Computed values

## GaAl₆N₃As₄ (R3m), constrained to the GaAl₆N₃P₄ lattice
WC results
density of states within about 0.4 eV of the Fermi level: 0.097 states/eV per atom

## MnZnSi (P4/nmm)
HISS results
remark: not the ground state; doubtful
lowest optical phonon at the zone centre (negative if imaginary): 67.94 cm⁻¹

## Pb₂MgS₃ (P3̄m1)
r²SCAN results
mean electron effective mass: 0.30 electron masses

## K₂YO₆Cl (Fm3̄m)
r²SCAN results
static dielectric constant: 22.6

## antiperovskite Sr3SnO (Pm-3m), +2.4% biaxial strain in the (001) plane
N12 results
energy relative to the unstrained cell: 8.412 meV/atom
mean in-plane stress, positive in tension: 2.151 GPa

## La₂YTl₃Se₆ (C2/m)
r2SCAN+rVV10+SOC results
remark: doubtful: it includes the strain energy of another functional's geometry
formation energy: -1.59 eV per atom

## InAl₂As₃ (Pmn2₁)
LDA results
volume: 23.9 Å³ per atom

## Zr₄Hf₄SiGe₃ (I4mm)
GGA-PBEsol results
formation energy: -0.69 eV per atom

## Zr₂TaNbGe₂ (Immm)
mBEEF results
density of states within about 0.4 eV of the Fermi level: 0.484 states/eV per atom

## Ta₂NbSi₆ (C222)
GGA-PBEsol results
volume: 14.3 Å³ per atom

## AlB2-type yttrium disilicide, uniaxial strain ε = +3.6% along [11̄00]
SevenNet-0 (machine-learned potential) results
remark: without LO-TO splitting
highest zone-center phonon frequency: 340 cm⁻¹

## Na3LiSe2 (P-4m2)
rSCAN results
calculated smallest direct gap: 2.790 eV

## BaFe₂PAs (I4mm)
r²SCAN results
formation energy: -0.59 eV per atom

## CdSnTeO6 (P312)
GGA-PBEsol results
mean electron effective mass: 0.23 electron masses

## Lu4Al3N7 (R3m)
HISS results
calculated smallest direct gap: 2.595 eV
hole mass (harmonic mean over directions): 0.398 m_e

## YNiB₂ (Amm2), at p = 6 GPa
r²SCAN results
density of states within about 0.2 eV of the Fermi level: 0.582 states/eV per atom
mean Fermi velocity: 2.822 10⁵ m/s